formula, space group, theory, 400–700 nm absorption cross section per volume of a sphere in water in the small-particle limit [μm²/μm³], 700–1350 nm absorption cross section per volume of a sphere in water in the small-particle limit [μm²/μm³]
Pd7CuAs2, "I4/mmm, no. 139", r2SCAN meta-GGA, 18, 5.7
TaNiRhZn, "F-43m, no. 216", r2SCAN meta-GGA, 9.6, 5.6
LaScGe, "P4/nmm, no. 129", r2SCAN meta-GGA, 13, 5.2
Hf2PS2, "R-3m, no. 166", r2SCAN+rVV10, 16, 8.1
SrAg5Zn2, "Immm, no. 71", r2SCAN meta-GGA, 28, 2.4
Ca2YAu2, "P4/mbm, no. 127", r2SCAN meta-GGA, 34, 4.9
AuGeS, Amm2, r2SCAN meta-GGA, 13, 12
ScZn2Al, Cmcm, r2SCAN meta-GGA, 16, 4.4